Simulation summary

crystal, system, method, "distance from the Ge atom to its nearest neighbour, Te (charge +2) [Å]", displacement of the Ge atom from the lattice site (charge +2) [Å], "distance from the Ge atom to its nearest neighbour, Te (charge +1) [Å]", displacement of the Ge atom from the lattice site (charge +1) [Å]
cubic CdTe, Ge incorporated on the Cd sublattice, DD-RSH-CAM, 2.63, 0.01, 2.72, 0.08